DFT results

- (2×1)-reconstructed Si₀.₅Ge₀.₅(100) with each dimer atom capped by a single Cl, surface Si atom (bonded to Cl and 2 Ge, and to O of the adsorbate; 1.7 Å below the adsorbate-free surface's top heavy atom) beside reacted N2O (split into N2 (with no bond to the surface) and O (on Si)), coverage 0.82 per nm²: r²SCAN+rVV10 (remark: one random arrangement of the alloy; other products may be lower) bond length Si-Cl 2.03 Å, shortest bond length Si-Ge 2.38 Å, longest bond length Si-Ge 2.46 Å, bond length Si-O (to the adsorbate) 1.63 Å